Computed values

Formula	Space group	System	Theory	E_vac − EF [eV]
dhcp FeH (11-20) surface	P63/mmc	slab thickness = 6.5 Å	r²SCAN+rVV10	3.88